A pair made of Hf-site Si and Hf-site La in hafnium zirconate in Pc, No. 7 (polar orthorhombic phase, Hf and Zr in alternate (001) planes, charge 0, spin 1/2, about C1 symmetry, nucleus: Zr with 7 O at 2.05 to 2.26 Å, 2.26 Å from the atom with the most spin) was studied in DD-PBE0 on HSE06 geometries (remark: a lower, rearranged state exists), where its e²qQ/h (⁹¹Zr) equals -42.0 MHz and its Voronoi spin population of the atom equals -0.011 electrons.
Sc on Zr's site next to interstitial H in monoclinic ZrO2 in P21/c (charge -1, spin 1/2, about C1 symmetry, nucleus: Zr with 7 O at 2.04 to 2.29 Å, 3.39 Å from the atom with the most spin) was studied in r2SCAN on HSE06 geometries (remark: not checked against measurements; this charge is never the stable one), where its e²qQ/h (⁹¹Zr) equals -20.8 MHz.